First-principles data

## Ba2Sr2SiGe (space group P-4m2)
RPA@r2SCAN results
E$_{mix}$ (ref. BaSrSi and BaSrGe, both F$\bar{4}$3m): -1.073 meV atom⁻¹

## Ba4Sr4Si3Ge (space group P-43m)
r2SCAN-L results
remark: doubtful: it includes the strain energy of another functional's geometry
E$_{mix}$ (ref. BaSrSi and BaSrGe, both F$\bar{4}$3m): -0.165 meV atom⁻¹